Simulation summary

Compound, Symmetry, System, Method, Remark, Result
indium(III) nitride (InN), -, "biaxial ε_∥ = -1.5%, (10-10) plane", PBE+D3(BJ), -, "energy relative to the unstrained cell 4.789 meV/atom; mean in-plane stress, positive in tension -3.169 GPa"
TiV4Si3, I4/mcm, "(001)-plane biaxial strain: +2.4%, cell clamped out of plane", GGA-PBE, -, "energy relative to the unstrained cell 20.42 meV/atom; mean in-plane stress, positive in tension 9.882 GPa"
GeSi2O6, C222, under uniaxial strain of +3% in the [010] direction, GGA-PBE, -, "energy relative to the unstrained cell 3.476 meV/atom; uniaxial stress, positive in tension 2.721 GPa"
ordered Sn0.2Si0.8C, P3m1, "(11-20)-plane biaxial strain: +1.5%, cell clamped out of plane", GFN1-xTB (tight binding), -, "energy relative to the unstrained cell 7.768 meV/atom; mean in-plane stress, positive in tension 6.894 GPa"
ordered Cd0.6Hg0.4Te, R3m, "biaxial ε_∥ = +1%, (100) plane", GGA-PBE, -, "energy relative to the unstrained cell 0.980 meV/atom; mean in-plane stress, positive in tension 0.538 GPa"
ordered Si0.5Ge0.5, P-3m1, "biaxial ε_∥ = +3%, (0001) plane", GGA-PBE, -, "energy relative to the unstrained cell 21.38 meV/atom; mean in-plane stress, positive in tension 4.888 GPa"
HInO2, Pmn21, +1.5% uniaxial strain along [001], GGA-PBEsol, -, "energy relative to the unstrained cell 1.061 meV/atom; uniaxial stress, positive in tension 2.495 GPa"
ScInN2, R-3m, "+2% biaxial strain in the (0001) plane, other dimensions held", MACE-MPA-0 (machine-learned potential), -, "energy relative to the unstrained cell 12.80 meV/atom; mean in-plane stress, positive in tension 7.940 GPa"
zinc-blende ZnS, F-43m, "+1% uniaxial strain along [110], other dimensions held", PET-MAD-S 1.6 (machine-learned potential), -, "energy relative to the unstrained cell 0.819 meV/atom; uniaxial stress, positive in tension 1.299 GPa"
PtPdCo2Si4, Pm, under uniaxial strain of -3% in the [010] direction, LAK, doubtful: it includes the strain energy of another functional's geometry, energy relative to the unstrained cell 5.449 meV/atom
CaMg2Sb2, P-3m1, "(0001)-plane biaxial strain: +1.5%, cell clamped out of plane", GGA-PBEsol, -, "energy relative to the unstrained cell 4.166 meV/atom; mean in-plane stress, positive in tension 1.573 GPa"
silicon dioxide (SiO2), C222_1, "biaxial ε_∥ = +2%, (001) plane", CHGNet 0.3.0 (machine-learned potential), -, "energy relative to the unstrained cell 2.019 meV/atom; mean in-plane stress, positive in tension 1.003 GPa"
Mn3FePd3Ni, Imm2, +3% uniaxial strain along [100], PET-OMat-S (machine-learned potential), not the ground state, "energy relative to the unstrained cell 3.305 meV/atom; uniaxial stress, positive in tension 2.459 GPa"
ordered Hf0.5Ti0.5S2, P-3m1, "ε = +2.4% along [0001], all other strain components zero", PBE+D3(BJ), -, "energy relative to the unstrained cell 1.266 meV/atom; uniaxial stress, positive in tension 1.002 GPa"
ordered PbS0.2Te0.8, I4/mmm, under uniaxial strain of -1.5% in the [100] direction, PET-OMAD-S (machine-learned potential), -, "energy relative to the unstrained cell 0.748 meV/atom; uniaxial stress, positive in tension -0.491 GPa"
ordered W0.5Mo0.5S2, -, "nanosheet, ε_biax = +0.75% in plane", Stillinger-Weber (force field), -, "energy relative to the unstrained cell 1.421 meV/atom; mean in-plane stress, positive in tension 1.054 N/m"